DFT results

Compound	System	Theory	Remark	Result
N on O's site near the interface of amorphous Al2O3 on amorphous InGa3Zn2O8	6.3 Å into the amorphous InGa3Zn2O8 from interface 1, at a site bonded to 1 Ga + 2 In + 1 Zn	HSE06	one site in one model; a metastable level; the glass itself may hold the carrier; includes a wider rearrangement of the stack; a lower state of another sort isn't counted; not converged with the cell's size; an unsure charge correction; this method missed its lab check	transition level above valence band of amorphous InGa3Zn2O8 (+5/+4) 2.23 eV; transition level below conduction band of amorphous InGa3Zn2O8 (+5/+4) 0.63 eV; transition level above valence band of amorphous Al2O3 (+5/+4) 2.01 eV; transition level below conduction band of amorphous Al2O3 (+5/+4) 3.43 eV; transition level above valence band of amorphous InGa3Zn2O8 (+4/+3) 2.15 eV; transition level below conduction band of amorphous InGa3Zn2O8 (+4/+3) 0.71 eV
Sn_Ga near the a-HfO2/a-InGa3Zn2O8 interface	interface 2, depth 0.4 Å into a-InGa3Zn2O8, 4 oxygen neighbors	TASK	one site in one model; the glass itself may hold the carrier; not converged with the cell's size; the same calculation in HSE06 missed its lab check	transition level above valence band of amorphous InGa3Zn2O8 (+1/-1) 2.65 eV